Calculated properties

## gaseous VI2⁻, quintet, anion of: vanadium diiodide
ωB97X-D3(BJ) results
Hirshfeld atomic charge of V: -0.11 e
partial charge per I atom (Hirshfeld): -0.45 e
Hirshfeld atomic spin population of vanadium: 3.83
per-atom I Hirshfeld spin population: 0.09

## gaseous V(NH2)3⁻, quartet, anion of: triamidovanadium
ωB97X-D3(BJ) results
Hirshfeld atomic charge of V: 0.10 e
sum of Hirshfeld atomic charges within each amido ligand: -0.37 e
Hirshfeld atomic spin population of vanadium: 2.81
integrated Hirshfeld spin density on each amido ligand: 0.06

## gaseous VO2Br, name: bromodioxovanadium
ωB97X-D3(BJ) results
Hirshfeld atomic charge of V: 0.72 e
partial charge per O atom (Hirshfeld): -0.29 e
Hirshfeld atomic charge of Br: -0.14 e

## gaseous V(NH2)4⁺, singlet, cation of: tetraamidovanadium
ωB97X-D3(BJ) results
Hirshfeld atomic charge of V: 0.64 e
sum of Hirshfeld atomic charges within each amido ligand: 0.09 e

## gaseous VO⁺, triplet, cation of: vanadium monoxide
ωB97X-D3(BJ) results
Hirshfeld atomic charge of V: 1.20 e
Hirshfeld atomic charge of O: -0.20 e
Hirshfeld atomic spin population of vanadium: 2.20
Hirshfeld atomic spin population of oxygen: -0.20

## gaseous V(O)Me⁻, quartet, anion of: methyloxovanadium
ωB97X-D3(BJ) results
Hirshfeld atomic charge of V: -0.07 e
Hirshfeld atomic charge of O: -0.54 e
Hirshfeld partial charge on the methyl (Me) ligand: -0.40 e
Hirshfeld atomic spin population of vanadium: 3.01
Hirshfeld atomic spin population of oxygen: -0.09
Hirshfeld spin population ρ$_s$(CH₃): 0.07

## gaseous VO(OiPr)⁻, quartet, anion of: isopropoxooxovanadium
ωB97X-D3(BJ) results
Hirshfeld atomic charge of V: -0.04 e
Hirshfeld (stockholder) charge of the terminal O directly attached to the central V: -0.56 e
OiPr Hirshfeld charge: -0.40 e
Hirshfeld atomic spin population of vanadium: 3.02
spin population (Hirshfeld) of the terminal oxygen attached to the central vanadium: -0.08
Hirshfeld ρ$_{spin}$(OiPr): 0.06

## gaseous VCl4⁻, triplet, anion of: vanadium tetrachloride
ωB97X-D3(BJ) results
Hirshfeld atomic charge of V: 0.22 e
partial charge per Cl atom (Hirshfeld): -0.30 e
Hirshfeld atomic spin population of vanadium: 1.82
per-atom Cl Hirshfeld spin population: 0.05